With vdW-DF-cx, we obtain for MgZnO2 (R-3m) a total energy with respect to the P4/mmm structure of 5.20 meV per atom.
With r2SCAN+D3(BJ), we obtain for Al2AsSb (R3m) a computed band gap Eg of 0.81 eV.
Calculations on Rb2Cr4O9 (P42/m) with r²SCAN yield a magnetization M of 0.53 μ_B/atom.
Calculations on InGa3Se2S2 (P3m1) (at 3 GPa) with PET-OMat-S+D3(BJ) (machine-learned potential) yield an atomic volume of 22.5 Å3/atom.
With PET-OMAD-S (machine-learned potential), we obtain for the zirconium ruthenium niobium nitride Zr2RuNb2N5 (R3m) an atomic volume of 10.7 Å3/atom.
Calculations on the silver nickel fluoride AgNiF4 (Cmmm) with PBE+U (remark: doubtful) yield a mean density of states in a window of roughly ±0.2 eV centred on EF of 0.433 states/eV per atom and a spin polarization around the Fermi energy of 97.62 %.
Calculations on GeSiS2Se2 (C2) (under uniaxial strain of +1% in the [001] direction, other dimensions fixed) with LDA yield a conduction-band effective mass of 0.50 m_0.
With PBE, we obtain for the copper cobalt phosphide CuCoP (P-62m) an atomic volume of 11.5 Å3/atom.